DFT results

rutile TiO$_2$, Co atom occupying a Ti lattice site, charge +2, spin 3/2, about Cs symmetry / HSE (remark: a lower, rearranged state exists) / total spin population on the Co atoms 0.32 electrons / total spin population on the O atoms 2.79 electrons / total spin population on the Ti atoms -0.11 electrons